Computed values

Formula & Case & Functional & Remark & Quadrupole coupling C_Q of ¹⁷O [MHz] \\
\hline
low-density a-InGaZnO$_4$ (ρ = 4.75 g/cm³) & O atom (bonded to 1 In, 1 Ga and 1 Zn; 2.90 Å from the defect) at an O vacancy holding one H (charge +1; as H on metal; the missing O was bonded to 2 In and 1 Ga; nearest metals Ga at 1.7 Å, In at 2.1 Å, Zn at 3.3 Å, In at 3.4 Å and In at 3.6 Å) & HSE06 on r2SCAN geometries & such values missed their lab check; a learned potential made the glass; includes a lasting rearrangement of the glass & 5.64 \\